First-principles data

When Nb₄Mo₃Co₂ [P3̄m1, trigonal] is calculated with MS-PBEl, the magnetization M is 0.3 Bohr magnetons per atom.
We ran r2SCAN on TlUF₆ [R3̄, rhombohedral] (remark: doubtful) and found that its elastic stiffness c44 is 4.48 GPa, its Voigt-Reuss-Hill Poisson ratio ν_VRH is 0.298, its longitudinal sound velocity vl (polycrystalline) is 2.147 km/s, its vt (polycrystal) is 1.152 km/s and its elastic Debye temperature θD is 148.4 K.
We ran r2SCAN+rVV10 on C5FeS5 [C2/c] and found that its direction-averaged hole mass mh (harmonic mean) is 2.010 m_0.
When SrHg2P2 [P-3m1] is calculated with r2SCAN+rVV10, the density of electronic states g(E) within roughly 0.2 eV on either side of the Fermi level is 0.041 states/eV per atom.
When NiRhF₆ [P3̄, trigonal] is calculated with PET-OMat-S (machine-learned potential), the vt (polycrystal) is 2.542 km/s and the elastic Debye temperature θD is 359.2 K.
We ran HSE12s on Ba₂Pt₂Pd₂As₃ [I4̄m2, tetragonal] (with the lattice vectors of Ba₂Pt₂Pd₂P₃) and found that its calculated electronic band gap is 0.0 eV.
When C8H6BrN3O2 [P-1] (at 1 GPa) is calculated with r2SCAN+D3(BJ), the frequency of the lowest Γ-point optical mode (negative values denote imaginary frequencies) is 50.18 cm⁻¹.
When Zr₄TiVN₆ [Amm2, orthorhombic] is calculated with PET-OMat-S (machine-learned potential), the cell volume per atom is 11 Å³/atom.